{"formula": "B₄C", "sg": "Cm", "case": "Arᵢ", "xc": "DD-RSH-CAM", "remark": "the guest may have taken a host atom's site", "distance from the Ar atom to its nearest neighbour, C (charge +2) [Å]": 1.70, "distance from the Ar atom to its nearest neighbour, C (charge 0) [Å]": 1.71, "distance from the Ar atom to its nearest neighbour, C (charge -2) [Å]": 1.73}